Simulation summary

(120) tetragonal ZnBe4Se5 surface [#82] by r2SCAN+rVV10 -> surface energy γ 0.67 J m-2
hexagonal Li2Sr2AgAsTe2 [#194] by r2SCAN+rVV10 -> incompressibility 41 GPa
rhombohedral Al3O3N [#166] by HSE06 -> theoretical direct band gap 5.86 eV
triclinic Li6Pb2O7 [#2] by HSE06 -> theoretical E_gap 2.81 eV